DFT results

Compound	Space group	Case	Functional	Heat of formation [eV per atom]
Ta3AlC	Cmcm	-	r2SCAN	-0.51
Tc3RuO	P-3m1	non-spin-polarized	r2SCAN	-0.49